1. CuPd₃Fe (001) (Cmcm), 5.8 Å slab: LDA total magnetic moment per atom 0.8 Bohr magnetons per atom
2. Al₈N₄As₃P (Cm): r2SCAN calculated electronic band gap 0.0 eV
3. Pd3Te3Se (Cm): PBEsol transverse acoustic velocity vT in polycrystalline form 1.762 km s⁻¹, Debye temperature from elastic constants 211.5 K
4. Al₂Ca₂O₅ (Ima2), Pd_Ca center, 1 of 8 replaced: r²SCAN+rVV10 substitution energy E_sub 7.3 eV